Simulation summary

When SiH2I2* → SiHI2* + H* on Si-terminated C54-TiSi2(111) with 5.9 I/nm² preadsorbed (simulation cell of 1.36 nm² in the surface plane) is calculated with harmonic transition-state theory on r2SCAN+rVV10//rev-vdW-DF2 (remark: the same calculation in rev-vdW-DF2 missed its lab check on clean surfaces' barriers; the layer has a lower arrangement that the search missed; the surface itself rearranges; only an estimate, as no saddle converged), the log10 k_f(200 °C) in s⁻¹ is -1.8, the log10 k_f(300 °C) in s⁻¹ is 0.6, the log10 k_f(400 °C) in s⁻¹ is 2.3 and the log10(reaction probability per collision from the gas) at 300 °C, site blocking by the layer ignored is -12.2.
When the reaction HCOOH* → CHOH* + O* on Rh(111) precovered with 1.9 (Cp) per nm² (1.57 nm² cell) is calculated with harmonic transition-state theory on rev-vdW-DF2 (remark: this method missed its lab check on clean surfaces' barriers; an adsorbed state may be short-lived), the log10 k_f(200 °C) in s⁻¹ is 2.8, the log10 k_f(300 °C) in s⁻¹ is 4.4 and the log10 k_f(400 °C) in s⁻¹ is 5.5.
We ran harmonic transition-state theory on RPBE//rev-vdW-DF2 on the reaction Cu(CH3CH(CH2)CH3)* → Cu(CH3C(CH2)CH3)* + H* on Al/Cu-terminated θ-CuAl2(101) (remark: a bond is so stretched that an adsorbate may be little more than its pieces) and found that its log10 k_f(200 °C) in s⁻¹ is 4.6, its log10 k_f(300 °C) in s⁻¹ is 6.0 and its log10 k_f(400 °C) in s⁻¹ is 7.0.
We ran harmonic transition-state theory on rev-vdW-DF2 on the decomposition of surface-bound CH3CH2OH to surface-bound CH3CH2O and H on Ru(0001) with 5.9 coadsorbed Cl atoms per nm² (simulation cell of 1.02 nm² in the surface plane) (remark: this method missed its lab check on clean surfaces' barriers) and found that its log10 k_f(200 °C) in s⁻¹ is 4.9, its log10 k_f(300 °C) in s⁻¹ is 6.3, its log10 k_f(400 °C) in s⁻¹ is 7.3 and its log₁₀(k_−1/s⁻¹), reverse step, per site with θ = 1 for each reacting adsorbate, T = 300 °C is 6.2.